First-principles data

rigid-ion Morse (force field) predicts that Ti2SnGeO8 (Immm) has an incompressibility of 232 GPa.